Calculated properties

When MoCsF3 (Pm-3m) is calculated with DFT (PBE) (remark: doubtful: it includes the strain energy of another functional's geometry), the ΔE_f is -1.75 eV per atom.
When AlY3N4 (R-3m) is calculated with DFT (PBEsol) (remark: doubtful: it includes the strain energy of another functional's geometry), the ΔE_f is -1.60 eV per atom.
We ran DFT (PBEsol) on TaPb2TiO6 (Fm-3m) and found that its ΔE_f is -2.30 eV per atom.
When Mo2TeSe (P3m1) is calculated with rev-vdW-DF2, the ΔE_f is 0.12 eV per atom.